{"compound": "cubic ordered SrS0.75Se0.25", "space_group": "Pm-3m, no. 221", "method": "EV93", "average high-frequency dielectric constant": 4.390, "directionally averaged long-wavelength refractive index": 2.095, "ne − no": 0.000}
{"compound": "rhombohedral MgZn6O7", "space_group": "R3m, no. 160", "method": "GGA-PBEsol", "remark": "doubtful", "average high-frequency dielectric constant": 4.974, "average lattice thermal conductivity at 300 K [W/(m·K)]": 30.30, "κph(300 K) perpendicular to the c axis [W/(m·K)]": 32.62, "lattice thermal conductivity parallel to c (300 K) [W/(m·K)]": 25.66, "direction-averaged lattice contribution to the thermal conductivity at 300 K with every element isotopically pure [W/(m·K)]": 32.87, "directionally averaged long-wavelength refractive index": 2.230}
{"compound": "rhombohedral CdZn4S3Se2", "space_group": "R3m, no. 160", "method": "GGA-PBEsol", "remark": "doubtful", "average high-frequency dielectric constant": 6.794, "average lattice thermal conductivity at 300 K [W/(m·K)]": 5.603, "κph(300 K) perpendicular to the c axis [W/(m·K)]": 6.583, "lattice thermal conductivity parallel to c (300 K) [W/(m·K)]": 3.642, "direction-averaged lattice contribution to the thermal conductivity at 300 K with every element isotopically pure [W/(m·K)]": 5.791, "directionally averaged long-wavelength refractive index": 2.607}
{"compound": "tetragonal ordered Cd0.25Zn0.75O", "space_group": "P-4m2, no. 115", "method": "AK13", "average high-frequency dielectric constant": 4.189, "directionally averaged long-wavelength refractive index": 2.047}
{"compound": "rhombohedral Ba2TeI2", "space_group": "R-3m, no. 166", "method": "AK13", "average high-frequency dielectric constant": 3.529, "directionally averaged long-wavelength refractive index": 1.878, "ne − no": -0.098}
{"compound": "Mg4SiGeO8", "space_group": "I-4", "method": "AM05", "average high-frequency dielectric constant": 2.855, "directionally averaged long-wavelength refractive index": 1.690, "ne − no": -0.007}
{"compound": "trigonal ScSnIO6", "space_group": "P312, no. 149", "method": "GGA-PBEsol", "remark": "doubtful", "average high-frequency dielectric constant": 6.085, "directionally averaged long-wavelength refractive index": 2.467}
{"compound": "orthorhombic Mg2Zn3Se4Te", "space_group": "Imm2, no. 44", "method": "r2SCAN+D4", "average high-frequency dielectric constant": 5.683, "directionally averaged long-wavelength refractive index": 2.384}